Ir2AlGa (P4/mmm) by PET-OMAD-S (machine-learned potential) (remark: doubtful: the cell and its end members may not have kept one structure) => energy of mixing from IrGa and IrAl in the Pm-3m structure 4.896 meV/atom